Computed values

Q: What does HSEsol give for MgBaS$_2$ in No. 59?
A: The theoretical band gap is 3.13 eV.

Q: What does HSE06+D3(BJ) give for MgSr$_2$I$_6$ in No. 12?
A: The theoretical band gap is 4.17 eV.

Task: estimate the HSE06 result for Li$_2$C$_2$N$_2$SeS in No. 1 (P1 order with 67% unlike pairs).
Answer: density 1.654 g/cm³, mean distance to the nearest neighbour 1.494 Å, lattice constant a 7.409 Å, lattice constant b 8.581 Å and lattice constant c 8.665 Å

Task: estimate the HSE06 result for Al$_2$CoSO$_8$ in No. 65 (-1.6% biaxial strain in the (001) plane) (remark: doubtful: two programs disagree under PBEsol).
Answer: energy relative to the unstrained cell 6.937 meV/atom

Task: estimate the WC result for Ag3AsO4 in P-43n.
Answer: density of states within about 0.4 eV of the Fermi level 0.305 states/eV per atom

Q: What does PBE0+SOC give for In$_2$MgSeSTe$_2$ in No. 8?
A: The theoretical band gap is 1.90 eV.

Q: What does TASK give for NiMn$_7$ in No. 229?
A: The net moment is 3.01 μB/atom.

Task: estimate the SCAN result for CdZnMg$_2$O$_4$ in No. 1 (P1 order).
Answer: theoretical band gap 2.22 eV

Q: What does GFN1-xTB (tight binding) give for RuNb$_{11}$ in No. 71?
A: The volume is 18.4 Å³/atom.

Q: What does mBJ give for Na$_2$AgAsS$_4$ in No. 31?
A: The theoretical band gap is 2.61 eV.

Q: What does AM05 give for Mg$_2$SnCdTe$_4$ in No. 82?
A: The energy of formation is -0.45 eV/atom.

Q: What does PBEsol give for Ag$_3$SH$_2$ in No. 71?
A: The volume is 13.5 Å³/atom.

Q: What does PBEsol give for Cu$_2$In$_3$Ca$_2$ in No. 12?
A: The density of states within about 0.2 eV of the Fermi level is 0.458 states/eV per atom.

Q: What does r2SCAN give for CdPd$_6$Sb in No. 123?
A: The density is 11.27 g/cm³, the mean distance to the nearest neighbour is 2.811 Å, the lattice constant a is 5.646 Å, the lattice constant c is 4.034 Å and the mean distance from the Cd site to its 12 nearest neighbours is 2.840 Å.

Q: What does SevenNet-0 (machine-learned potential) give for MnMoCo6Ga4 in I4/mmm?
A: The bulk modulus is 176 GPa.

Q: What does PBEsol give for InB$_4$P$_5$ in No. 160?
A: The density of states within about 0.2 eV of the Fermi level is 0.164 states/eV per atom.

Q: What does r2SCAN+rVV10 give for GaCuAu$_4$ in No. 65?
A: The energy of formation is -0.08 eV/atom.

Q: What does r2SCANh give for Sn3HfS3Se5 in P3m1 (-1% biaxial strain in the (0001) plane)?
A: The theoretical smallest direct gap is 1.848 eV and the median energy of the optical transitions is 5.633 eV.

Q: What does OFR2 give for Zr2TiSi2 in P4/mbm?
A: The theoretical band gap is 0.00 eV.

Task: estimate the PBEsol result for Co$_2$ScC in No. 180 (+2.4% uniaxial strain along [1-100]).
Answer: theoretical band gap 0.00 eV

Q: What does r2SCAN give for silver gallium oxide in No. 33 (+0.5% biaxial strain in the (100) plane)?
A: The mean electron mass is 0.23 m_e.

Q: What does HSE06 give for β-Y$_2$NCl$_3$ in No. 12 (-1.2% uniaxial strain along [010])?
A: The theoretical smallest direct gap is 3.748 eV.

Q: What does r2SCAN give for Zn$_6$STe$_5$ in No. 156 (-3% biaxial strain in the (10-10) plane)?
A: The energy relative to the unstrained cell is 16.16 meV/atom and the mean in-plane stress, positive in tension is -3.143 GPa.

Task: estimate the r2SCAN result for In6Al2P3As5 in R3m.
Answer: theoretical smallest direct gap 0.693 eV

Task: estimate the r2SCAN result for Ni$_5$Co$_5$Fe$_2$ in No. 12 (remark: doubtful: it includes the strain energy of another functional's geometry).
Answer: energy of formation -0.04 eV/atom

Task: estimate the PBEsol result for In$_2$Mn$_2$LaB in No. 123.
Answer: volume 17.5 Å³/atom

Q: What does PBEsol give for Cu$_2$Ag$_2$Ir$_3$ in No. 107?
A: The density of states within about 0.2 eV of the Fermi level is 0.717 states/eV per atom.

Q: What does MACE-MPA-0 (machine-learned potential) give for Pb$_5$Au$_2$ in No. 166?
A: The energy of formation is -0.02 eV/atom.

Q: What does r2SCAN give for SnAl$_4$Se$_8$ in No. 160?
A: The volume is 23.0 Å³/atom.

Q: What does mBEEF give for YFe4Cu3O12 in Im-3 (spins parallel)?
A: The density of states within about 0.4 eV of the Fermi level is 0.314 states/eV per atom, the spin polarisation near the Fermi level is -19.43 % and the largest spin moment on one atom is 3.174 μB.

Q: What does PBEsol give for HgCd$_2$Te$_3$ in No. 156?
A: The bulk modulus is 42 GPa.

Q: What does LDA give for Cu$_2$GeSeS$_2$ in No. 9?
A: The energy of formation is -0.31 eV/atom.